First-principles data

cubic Al2Au [Fm-3m], free-standing [100] nanowire (d = 1.17 nm), 36 atoms per repeat, as Al24Au12, 300 K, current along the wire / RPBE on rescaled r2SCAN geometries (remark: not checked against measurements; partly reconstructed from the ideal cut) / ballistic conductance: 7.60 G₀ / ballistic conductance per unit area: 0.528 ×10¹⁵ S/m² / ballistic conductance per area normalized to the bulk value: 0.727 / conductivity relative to bulk at the same constant relaxation time: 0.258
amorphous In-Ga mixed oxide with a molar In-to-Ga ratio of 1:2, In atom (bonded to 5 O; to 6 O without the defect; 3.08 Å from the defect) at an O vacancy holding one H (charge +1; as H on metal; the missing O was bonded to 3 Ga; nearest metals Ga at 1.9 Å, Ga at 1.9 Å, Ga at 2.6 Å, In at 3.2 Å and Ga at 3.3 Å) / r²SCAN (remark: such values missed their lab check, which had only other elements; a learned potential made the glass) / QCC C_Q for In-115: -387 MHz / ηQ: 0.62
low-density amorphous structure of InGaZnO4 at 5.53 grams per cubic centimetre, O atom (bonded to 2 In and 1 Ga; to 2 In and 2 Ga without the defect; 3.17 Å from the defect) at interstitial H (charge -1; as H on metal; nearest metals Ga at 1.5 Å, Ga at 2.7 Å, Ga at 2.8 Å, Ga at 3.2 Å and Zn at 3.3 Å) / LAK on r2SCAN geometries (remark: such values missed their lab check; a learned potential made the glass; usually not the lowest form at this charge; includes a lasting rearrangement of the glass) / C_Q (e²qQ/h) of ¹⁷O: 4.05 MHz
pristine (-111) facet of m-ZrO2, C atom (bonded to 3 H and Si; one of 3 alike) of intact adsorbed SiHMe3, coverage 0.75 per nm² / r2SCAN on r2SCAN+rVV10 geometries (remark: at best metastable, as a reacted form is lower) / ground-state Bader charge of C: -0.75 e / Bader atomic charge q(C) in the core-hole final state, hole charge counted: -1.41 e / Bader electrons gained by the adsorbate upon core-hole creation (overestimates the charge transfer): 0.09 / initial-state C 1s CLS range over like atoms (max − min): 0.27 eV